Computed values

Q: What does rev-vdW-DF2//r2SCAN+rVV10 give for the reaction O-H* + Ru(C6H6)(chd) → O-Ru(C6H6)(chd·H)* (Ru(C6H6)(chd) = (benzene)(1,3-cyclohexadiene)ruthenium) at a full inhibitor layer of (dimethylamino)trimethylsilane (bound by SiMe3(NMe2) + H* → SiC3H9* + C2H7N; 0.7 per nm²) on amorphous SiO₂ with a methylated surface, used as a model of SiOCH, having 2.8 Si-CH₃ and 1.4 OH per square nanometer (slab cell with a surface area of 1.45 nm²) (remark: not checked against measurements; one patch of a glass that a learned potential made; the slab may have a lower form)?
A: The TS energy relative to separated reactants is 1.11 eV, the reaction barrier from the adsorbed state is 1.68 eV, the ΔETS, inhibited minus uninhibited surface, each at its best site is 0.82 eV and the reaction energy to the adsorbed products, relative to the separated reactants is 0.03 eV.